* hydroxylated ZrO2(-111) in the monoclinic phase, with 4.5 bridging OH/nm², reaction O-H* + HfI4 → O-HfI3* + HI, 1.33 nm² cell, gas at 10 Pa: transition-state theory on ωB97M-V//r2SCAN+rVV10 (remark: r2SCAN+rVV10 missed its lab check on sticking probabilities; a lower path may exist; includes a rearrangement of the surface; other bonds change too) log10(r_net / s⁻¹) per site at 150 °C, competing reactions neglected -3.6, log10(r_net / s⁻¹) per site at 250 °C, competing reactions neglected 0.0, log10(r_net / s⁻¹) per site at 350 °C, competing reactions neglected 2.5, log10(r_net / s⁻¹) per site at 450 °C, competing reactions neglected 3.7
* clean (100) facet of the cubic polymorph of TaN (distorted structure), C atom (in C4F6; bonded to 2 F and 2 C; one of 2 alike) of reacted octafluorocyclobutane (split into C4F6 (on Ta) and 2 × F (on Ta)), coverage 0.65 per nm²: r2SCAN ΔSCF on r2SCAN+rVV10 geometries (remark: its lab check passed, but had no case like this; the thin slab distorts; the surface is metastable, as it has a lower form; the slab is probably too thin, so it may be 0.4 eV off; other products may be lower) binding energy of the C 1s photoemission line (zero at the Fermi level, calibrated using one measured line) 291.00 eV
* ordered Ga0.125Al0.875N (space group Cm), substitutional Ni on the Al site, an ordered alloy, on the 2a site with 4 N neighbours at a mean 1.90 Å: r2SCAN with HSE06 band edges (remark: a charge may not be stable; this method missed its lab check) upper limit of the stable charge-state range 2 e
* ionizing electron–MnBr(CO)5 collision producing MnBr(CO)4 + CO⁺ + 2e in the gas phase: ωB97M-V//ωB97X-D3(BJ) (remark: not checked against measurements) thermochemical threshold Eth(0 K) 15.35 eV
* reaction AlH2* + CuI* → AlH2I* + Cu* on Cu(111): optB88-vdW//rev-vdW-DF2 (remark: this method puts whole depositions too far uphill) ΔE of reaction with adsorbates at infinite separation -0.02 eV
* bcc Mo(110) / Sc-terminated CrB-type ScSi(010) junction, listed from the bottom up, matched at 12:6 surface cells, strained by up to 1.7%, close-packed rows parallel: r2SCAN meta-GGA (remark: an idealized interface) Bader charge transfer per unit area, bottom Mo (positive when this Mo donates electrons) -1.4 e/nm², net Bader charge per unit area on the top ScSi 1.4 e/nm²
* α-cristobalite SiO2(101) with 4.9 Q³ silanols/nm², Ru atom (in C7H9Ru; bonded to 5 C, and to 2 O of the surface) of the adsorbed product of the step O-H* + Ru(EtCp)(dmpd) → O-Ru(EtCp)* + Hdmpd (dmpd = 2,4-dimethylpentadienyl), coverage 0.61 per nm²: HSE06 ΔSCF on r2SCAN+rVV10 geometries (remark: its lab check passed, but had no case like this; its calibration, in a metal, may not carry over; the product may have lower forms; less sure for a transition metal in a compound) Ru 3d5/2 XPS binding energy referred to the vacuum level of the surface before adsorption and calibrated to a single measured peak 286.27 eV
* Y adatom on free-standing 1H-WS2 monolayer with a W monovacancy, where it lands, in a periodic sheet of 80 atoms: HSE06+rVV10 on r2SCAN+rVV10 geometries highest occupied eigenvalue aligned to the electrostatic vacuum potential on the atom's side -4.64 eV, absolute LUMO level on the vacuum scale, atom side -3.91 eV